Calculated properties

Calculations on an In atom (neighbours O at 2.06, 2.08, 2.10 and 2.23 Å; nearest metal Zn at 3.00 Å; 2.46 Å from the defect) at an O vacancy holding two H (charge +1; as H2; the missing O was bonded to 2 In, 1 Ga and 1 Zn; nearest metals Zn at 2.2 Å, Ga at 2.3 Å, In at 2.6 Å, In at 2.6 Å and Ga at 3.2 Å) in low-density a-InGaZnO₄ (ρ = 4.75 g/cm³) with HSE06 on r²SCAN geometries (remark: not checked against measurements; a learned potential made the glass; this method's Ga and In couplings were 30 to 70% too small in two measured radicals; the isotropic part lacks core polarization; this form is never the stable one in HSE06) yield an A_iso(¹¹⁵In) of 130 MHz, a ¹¹⁵In A-tensor principal value (smallest by absolute value) of 121 MHz, a middle eigenvalue of the In-115 hyperfine matrix (ordered by magnitude) of 123 MHz and a strongest principal hyperfine coupling to the indium-115 nucleus of 145 MHz.